Calculated properties

With r2SCAN, we obtain for a Ca–B defect pair (Ca_Ga–B_Ga) in gallium(III) nitride (charge -1, Cs symmetry, local vibrational mode: the 8th highest of 8 found about its light atoms, in a phonon gap) (remark: the structure may be metastable in r2SCAN) a kinetic energy distribution (KED) fraction for the more strongly contributing of 2 N atoms located 1.56 Å from the defect B of 0.29, a kinetic energy distribution (KED) fraction for the more weakly contributing of 2 N atoms located 1.56 Å from the defect B of 0.28, a kinetic energy distribution (KED) fraction for the B atom in the defect of 0.20 and a fraction of the mode's kinetic energy on one N atom 1.46 Å from the defect B atom of 0.05.